First-principles data

* SiO₂(101) (α-cristobalite, single SiOH: 4.9 nm⁻²), Zr atom (in a molecule with no bond to the surface; bonded to 4 N) of intact adsorbed Zr(NMe2)4, θ = 0.61 nm⁻²: r2SCAN+rVV10 (remark: at best metastable, as a reacted form is lower) smallest bonded Zr–N distance 2.02 Å, longest Zr-N bond distance 2.12 Å, height h above the top non-H atom of the adsorbate-free slab 2.9 Å